Calculated properties

| Compound | Space group | Theory | Result |
|---|---|---|---|
| C₁₄H₈AuFeN₇ | C2/m | r²SCAN+rVV10 | effective mass of electrons 7.60 m0 |
| K₃Y₃ZrS₈ | R-3m | r²SCAN+rVV10 | electron effective mass m_n* (density of states) 0.79 m0; electron effective density of states (Nc) at 300 K 1.8e+19 cm⁻³; gap to the next-higher conduction band 0.16 eV; hole effective mass 0.89 m0; density-of-states mass m_d* for holes 2.0 m0; VB effective density of states at 300 K 7.3e+19 cm⁻³ |